Computed values

At the r²SCAN level, Zr4IrBi2 (I4/mcm) shows a N(E_F) with SOC of 0.46 per eV per atom.

According to r²SCAN, Sr2Ag2Sn3 (Cmcm) has a N(E_F) with SOC of 0.36 per eV per atom.

At the r²SCAN level, Hf2CoCu (Fm-3m) shows a N(E_F) with SOC of 0.57 per eV per atom and an E_coh (SOC) of 5.39 eV per atom.

According to r²SCAN, La3Mg3Pt2In (P-62m) has a N(E_F) with SOC of 0.53 per eV per atom.

At the r²SCAN level, Y3Au2Al7 (Cmmm) shows a N(E_F) with SOC of 0.44 per eV per atom.

At the r²SCAN level, Ba2AuAl3 (Fmmm) shows a N(E_F) with SOC of 0.87 per eV per atom.

According to r²SCAN, Fe3RuPt12 (P4/mmm) has a N(E_F) with SOC of 0.77 per eV per atom and an E_coh (SOC) of 5.31 eV per atom.

According to r²SCAN, HfPdPtCu (I-4m2) has a N(E_F) with SOC of 0.35 per eV per atom.

According to r²SCAN, ordered SrPd2Sb1.5P0.5 (P-4m2) has a N(E_F) with SOC of 0.45 per eV per atom.

According to r²SCAN, HfZr5Ga3 (P6_3/mcm) has a N(E_F) with SOC of 0.90 per eV per atom.

According to r²SCAN, Ca8Ag2Au (C2/m) has a N(E_F) with SOC of 0.71 per eV per atom.

According to r²SCAN+rVV10, PtIr2Te6 (C2/m) has a N(E_F) with SOC of 0.33 per eV per atom.